First-principles data

Formula & Space group & Method & Remark & Excess enthalpy over a mechanical mixture of P4/mmm Fe$_{4}$Co$_{3}$Pt and P4/mmm Fe$_{4}$Mn$_{3}$Pt [meV/atom] \\
\hline
Fe$_{4}$MnCo$_{2}$Pt & P4/mmm & optB88-vdW & doubtful: it includes the strain energy of another functional's geometry & 7.271 \\